Zr3Ge in P42/n | DFT-r2SCAN | formation energy E_f of the most favorable swap defect between two different elements: 3.03 eV
CuScSb in F-43m, #216, elements: metals | DFT-r2SCAN | formation energy E_f of the most favorable swap defect between two different elements: 2.66 eV
Fe7Al3B8 in P6/mmm, elements: metals | DFT-r2SCAN | formation energy E_f of the most favorable swap defect between two different elements: 0.77 eV
Ba5Ge2Te2 in Cmce, #64, elements: metals | DFT-r2SCAN | formation energy E_f of the most favorable swap defect between two different elements: 1.30 eV
zinc-blende CdTe in F-43m, elements: metals | DFT-r2SCAN | formation energy E_f of the most favorable swap defect between two different elements: 4.89 eV
Ni2CaSi2 in I4/mmm, #139, elements: metals | DFT-r2SCAN | formation energy E_f of the most favorable swap defect between two different elements: 1.76 eV
Co3MnSi4 in R3, #146 | DFT-r2SCAN | formation energy E_f of the most favorable swap defect between two different elements: 0.09 eV
RbThSnP3 in Cmcm, elements: metals | r2SCAN+rVV10 | formation energy E_f of the most favorable swap defect between two different elements: 2.85 eV